First-principles data

We ran DFT-HSE06 on an oxygen divacancy in HfSiO$_{4}$ (space group No. 141) (energetically preferred configuration in each charge state) (remark: the supercell may bias an open shell's anisotropy; not checked against measurements) and found that its lowest eigenvalue of the elastic dipole tensor in charge state +1, with the Fermi level at the VBM (positive for lattice expansion) is -10.3 eV, its intermediate principal component of the defect elastic dipole in charge state +1, Fermi energy at the valence-band maximum, positive for a defect that expands the host is -5.8 eV and its P$_{max}$(q = +1, E$_{F}$ = E$_{VBM}$), largest eigenvalue of the elastic dipole tensor (positive = expansion) is 0.5 eV. We ran DFT-r2SCAN on the cobalt interstitial in 4H-SiC (space group No. 186) (energetically preferred configuration in each charge state) (remark: not checked against measurements) and found that its lowest eigenvalue of the elastic dipole tensor in charge state +1, with the Fermi level at the VBM (positive for lattice expansion) is 5.5 eV, its intermediate principal component of the defect elastic dipole in charge state +1, Fermi energy at the valence-band maximum, positive for a defect that expands the host is 14.4 eV and its P$_{max}$(q = +1, E$_{F}$ = E$_{VBM}$), largest eigenvalue of the elastic dipole tensor (positive = expansion) is 14.4 eV. We ran DFT-r2SCAN on the hydrogen interstitial in wurtzite BeO (space group No. 186) (at the energy minimum of the migration path) (remark: not checked against measurements) and found that its lowest eigenvalue of the elastic dipole tensor in charge state -1, with the Fermi level at the VBM (positive for lattice expansion) is 8.1 eV, its intermediate principal component of the defect elastic dipole in charge state -1, Fermi energy at the valence-band maximum, positive for a defect that expands the host is 9.9 eV and its P$_{max}$(q = -1, E$_{F}$ = E$_{VBM}$), largest eigenvalue of the elastic dipole tensor (positive = expansion) is 9.9 eV. When a vacant nitrogen site complexed with the hydrogen interstitial in wurtzite AlN (energetically preferred configuration in each charge state) is calculated with DFT-r2SCAN (remark: not checked against measurements), the algebraically smallest eigenvalue of P$_{ij}$, the elastic dipole tensor, in the 0 charge state (positive if the crystal expands) is 1.0 eV, the P$_{2}$ (q = 0), elastic dipole tensor eigenvalue with P$_{1}$ ≤ P$_{2}$ ≤ P$_{3}$ (positive for expansion) is 2.4 eV and the largest eigenvalue of the defect force-dipole tensor at charge 0 (positive when the defect expands the lattice) is 3.1 eV.